When Bi on Al's site in alpha-Al2O3 [R-3c] (charge -1, spin 1/2, about C3 symmetry, nucleus: Bi with 3 O at 2.14 Å, part of the defect and with the most spin) is calculated with HSE06, the spin density integrated over the atom's Voronoi cell is 0.490 electrons, the local s-channel spin population (PAW-sphere projection) is 0.007 electrons, the atomic p spin population ρ_p (PAW sphere) is 0.452 electrons and the integrated d spin density inside the atomic PAW sphere is 0.008 electrons.

When the band of the bend of OH bonded to Ga and In (the lower in wavenumber of 2 such; one mode per cell) at the reacting site after the step O-ZrCl3* + H2O → O-ZrCl2(OH)* + HCl (earlier: ZrCl4 binds at O-H and loses Cl as HCl) on amorphous InGaZnO4 with 6.9 OH per nm² (1.2 nm² cell) is calculated with rev-vdW-DF2 (remark: not checked against measurements; one small patch, and a learned potential made the glass; other bonds also changed, which the equation doesn't show; the product may have lower forms), the absolute IR intensity A per cell (E-field perpendicular to the surface) is 0.0 km/mol.

When the gas-phase dissociation RhCp(CO)(thf) → RhCp(thf) + CO (thf: tetrahydrofuran) is calculated with PBE0-D3(BJ)//ωB97X-D3(BJ) (remark: not checked against measurements), the bond dissociation energy at 0 K is 2.25 eV.

We ran PBEsol on the band of the symmetric N-H stretch of weakly hydrogen-bonded NH2 bonded to Hf and Si (the lower in wavenumber of 2 such; one mode per cell) at the reacting site after the step N-HfCl2(NH2)* + NH3 → N-HfCl(NH2)2* + HCl (earlier: HfCl4 binds at N-H and loses Cl as HCl, then NH3 replaces the grafted group's Cl with NH2, releasing HCl) on (0001) face of beta-Si3N4 carrying 6.0 NH2 sites and 6.0 NH sites per nm² (1.5 nm² cell) (remark: the product may have lower forms) and found that its mean internuclear distance r of the bonds taking part in the stretch is 1.033 Å.

We ran r²SCAN on an O atom (bonded to 3 Ga; 2.28 Å from the defect) at an O vacancy holding two H (charge +2; as one H on metal and a hydroxyl; the missing O was bonded to 1 In, 1 Ga and 1 Zn; nearest metals Ga at 2.1 Å, Zn at 2.2 Å, In at 2.7 Å, Ga at 2.8 Å and Zn at 3.1 Å) in amorphous In-Ga-Zn-O (In:Ga:Zn = 1:4:1) (remark: such values missed their lab check; a learned potential made the glass) and found that its ¹⁷O quadrupole coupling constant (C_Q) is 5.81 MHz and its asymmetry parameter of the nuclear quadrupole interaction is 0.09.

When a C atom (bonded to 3 H and Si) of intact adsorbed SiMeCl3 on hydroxylated m-HfO2(-111) slab with 2.3 singly coordinated and 2.3 bridge-bonded OH groups per nm² of surface (coverage 0.76 per nm²) is calculated with HSE06 ΔSCF on r2SCAN+rVV10 geometries (remark: not checked against measurements; at best metastable, as a reacted form is lower), the core-level C 1s binding-energy shift (relative to C bonded to 3 H and Si in gaseous SiMeCl3) is -1.35 eV.

We ran rev-vdW-DF2//r2SCAN+rVV10 on the etch step (*Si)SiCl3 + HCl(g) → *SiH + SiCl4(g) (HCl breaking the last Si-Si back bond; once the site has reacted with 2 HCl) on dimerized Si0.5Ge0.5(100)-(2×1) with all dimer atoms singly capped by chlorine (at the Si that starts bonded to Cl at 2.04, Cl at 2.04, Cl at 2.04 and Si at 2.38 Å, whose 2.38 Å bond breaks, 1.22 nm² cell) (remark: r2SCAN+rVV10 missed its lab check on barriers; a higher saddle may lie on the way; a lower path may exist; includes the strain of a crowded layer; one random arrangement of the alloy) and found that its E_act (adsorbed reactants → TS) is 1.69 eV, its transition state energy E_TS referenced to the free reactants is 1.52 eV and its overall activation energy (maximum energy rise from any state to any later state, desorption included) is 1.69 eV.

When substitutional hafnium on an ruthenium site in a-Ru50Zr50 (mean over sites) is calculated with RPBE on r2SCAN geometries (remark: not checked against measurements; a learned potential made the glass), the formation energy of the substitutional atom, bulk Hf and Ru references is 0.74 eV.

We ran DD-r2SCAN + one-dimensional multiphonon theory with HSE06 coupling on Mo on Ti's site in tetragonal SrTiO3 [I4/mcm] (net spin 0 μB at charge +2 and 1 μB at charge +1) (remark: the carrier changes its orbital on the way; depends on the cell's size; may include a distortion of the host itself; from an extrapolated curve; such values missed their lab check badly, and real capture can be far faster) and found that its electron-capture cross section of the +2 charge state at 300 K, direct multiphonon process is 3.6e-14 cm².

We ran LAK on r2SCAN geometries on an O atom (bonded to 1 In and 2 Ga; 3.50 Å from the defect) at interstitial H (charge -1; as H on metal; nearest metals Ga at 1.5 Å, Ga at 3.0 Å, Ga at 3.0 Å, Ga at 3.2 Å and Ga at 3.3 Å) in amorphous In-Ga mixed oxide with a molar In-to-Ga ratio of 1:5 (remark: such values missed their lab check; a learned potential made the glass; usually not the lowest form at this charge) and found that its ¹⁷O quadrupole coupling constant (C_Q) is 5.62 MHz.

When an O vacancy near the interface of a-HfO2 on ML WS2 (6.1 Å into the amorphous HfO2 from interface 2, at a site bonded to 3 Hf) is calculated with HSE06+D3(BJ) (remark: one site in one model; one charge is only metastable; a nearby site is lower; a lower state of another sort isn't counted; not converged with the cell's size; a lower structure may be missing; this method missed its lab check; includes rebonding), the Franck–Condon level for the +1 → +2 charge change, measured up from the VBM of monolayer WS2 is 1.09 eV, the lattice relaxation energy following the vertical +1 → +2 transition is 2.12 eV and the ΔQ = (Σ m_i ΔR_i²)^½ between charge states +2 and +1 is 15.0 amu^½ Å.

When SiHCl3 adsorbed on a MnP-type RhSi(011) slab (axes b < a < c), Si-terminated and precovered with 20.2 Rh per nm² (1.58 nm² cell) is calculated with optB88-vdW//rev-vdW-DF2 (remark: the same calculation in rev-vdW-DF2 missed its lab check on clean surfaces; an adsorbed state may be short-lived; it may split as it lands), the adsorption energy, with more negative values meaning stronger binding is -0.88 eV and the adsorption energy difference from the bare surface (positive if weaker) is -0.30 eV.

When nitrogen vacancy near the HfO2/GaN(0001) interface (1.5 Å into the GaN from interface 1, the Ga face, (0001), of GaN against HfO2, at a site bonded to 4 Ga, Fermi level at the VBM of GaN, against N2 molecules) is calculated with r²SCAN (remark: one site in one model; the defect moves or rebonds away from this site; includes a wider rearrangement of the stack; not converged with the cell's size; not checked against measurements), the defect formation energy in charge state +3 is -2.25 eV.

When an N atom (bonded to 2 C and Hf, and to Ru of the surface; one of 3 alike) of intact adsorbed Hf(NEt2)4 on Ru(0001) (clean surface) (coverage 0.63 per nm²) is calculated with PBEsol ΔSCF on r2SCAN+rVV10 geometries (remark: its lab check passed, but had no case like this), the N 1s core-level binding energy relative to E_F (calibrated against one experimental peak) is 398.67 eV.

When interstitial H (charge -1; 1.8 Å into the amorphous SiO2 from the SiO2/Hf0.5Zr0.5O2 interface nearest the channel's lower face; nearest its centre are H at 0.0 Å, Hf at 1.9 Å and O at 2.6 Å) in a stack of Hf0.5Zr0.5O2/SiO2 bilayer on (001) silicon is calculated with PBEsol on HSE06 geometries (remark: atoms' shifts narrowly missed their lab check; one small model of the interface), the initial-state shift in the 4f binding energy of one hafnium atom caused by the defect centered 1.9 Å away is -0.95 eV, the initial-state shift in the 1s binding energy of one oxygen atom caused by the defect centered 2.6 Å away is -0.69 eV, the defect-induced O 1s XPS binding energy shift in the initial-state approximation for the one atom of the lower-valued of 2 types located 2.7 Å from the center of the defect is -0.66 eV, the defect-induced initial-state O 1s binding-energy shift for one atom 2.7 Å from the defect center (higher-valued of 2 site types at that distance) is -0.55 eV, the initial-state shift in the 1s binding energy of one oxygen atom caused by the defect centered 2.9 Å away is -0.23 eV and the initial-state shift in the 1s binding energy of one oxygen atom caused by the defect centered 3.0 Å away is -0.39 eV.

We ran DD-r2SCAN on a pair made of substitutional As and a Si self-interstitial in diamond cubic Si (net spin 0 μB at charge +1 and 1 μB at charge 0) (remark: it has rearranged away from the named sites; one vibration describes it poorly; such values missed their lab check) and found that its mean number of phonons emitted (Huang–Rhys factor) on relaxing in charge state +1 from the charge 0 geometry is 20, its effective vibrational energy ħΩ of the charge +1 state along the +1/0 configuration coordinate is 13 meV, its mean number of phonons emitted (Huang–Rhys factor) on relaxing in charge state 0 from the charge +1 geometry is 25, its effective vibrational energy ħΩ of the charge 0 state along the +1/0 configuration coordinate is 14 meV and its emission linewidth at 0 K for electron capture by the +1 charge state is 0.07 eV.